{"compound": "MgAl2GeO6", "space_group": "P-3m1", "method": "GW (G₀W₀@HSE06)", "calculated band gap [eV]": 3.32}
{"compound": "Ni₂BC", "space_group": "Cc", "method": "PBEsol", "volume [Å³/atom]": 7.9}
{"compound": "YRu₁₂B₆", "space_group": "R3̄m", "method": "MACE-MPA-0 (machine-learned potential)", "shear modulus (Hill average) [GPa]": 85.92, "Young's modulus (Hill average) [GPa]": 230.6, "elastic constant C11 [GPa]": 366.4, "elastic constant C12 [GPa]": 211.5, "elastic constant C13 [GPa]": 174.8, "elastic constant C33 [GPa]": 338.2}
{"compound": "Pb₂Sc₂S₃Po₂", "space_group": "P3̄m1", "method": "r2SCAN+rVV10", "shear modulus (Hill average) [GPa]": 10.95, "Young's modulus (Hill average) [GPa]": 29.96, "elastic constant C11 [GPa]": 67.33, "elastic constant C12 [GPa]": 38.00, "elastic constant C13 [GPa]": 23.90, "elastic constant C33 [GPa]": 46.35}